First-principles data

When B19 VPt (space group Pmma) (+0.8% uniaxial strain along [010]) is calculated with r2SCAN+SOC, the density of states within about 0.2 eV of the Fermi level is 0.963 states/eV per atom, the mean Fermi velocity is 3.095 10⁵ m/s, the energy relative to the unstrained cell is 1.303 meV/atom and the uniaxial stress, positive in tension is 3.761 GPa.
When ordered Zr₀.₅Ti₀.₅Ta₂Mo₃ (space group C2/m) (under an applied pressure of 7.5 GPa) is calculated with DFT (r2SCAN), the density of states within about 0.4 eV of the Fermi level is 0.951 states/eV per atom.